[r²SCAN] molybdenum (Im3̄m), Mg_Mo-C_i pair, 108-atom host supercell (remark: not checked against measurements; the interaction reaches far, so further shells and periodic images may matter): binding energy (most stable structure identified, positive for attraction and negative for repulsion) = 0.277 eV